Computed values

When the aqueous equilibrium [Ga(H2O)6]³⁺ + Br⁻ ⇌ [GaBr(H2O)5]²⁺ + H2O is calculated with ωB97M-V/SMD//B3LYP-D4 with no outer waters (remark: this method missed its lab check; the method's mean absolute error on like measurements is 8.1 log units), the log10 of the binding constant at 25 °C is 8.2 and the standard Gibbs energy of reaction at 25 °C is -47.0 kJ/mol. When the complex formation step NH₃ + [Co(NH₃)₃(H₂O)₃]³⁺ ⇌ [Co(NH₃)₄(H₂O)₂]³⁺ + H₂O in aqueous medium is calculated with DLPNO-CCSD(T)/CBS//B3LYP-D4 plus ωB97M-V/SMD solvation with no outer waters (remark: the same calculation in ωB97M-V/SMD missed its lab check; the method's mean absolute error on like measurements is 9.5 log units; a species may have a lower form), the log10 of the binding constant at 25 °C is 8.7.